{"formula": "α-cristobalite SiO2(101) with 4.9 single silanols per nm²", "case": "band of the Si-O stretch of OH bonded to Si (mixed with the motion of the slab's own bonds; 4 modes per cell) at the reacting site after the step O-H* + SiMe3Cl → O-SiMe2Cl* + CH4, 1.6 nm² cell", "xc": "r²SCAN+rVV10", "remark": "not checked against measurements; the product may have lower forms", "IR band intensity per simulation cell (electric field along the surface normal) [km/mol]": 91}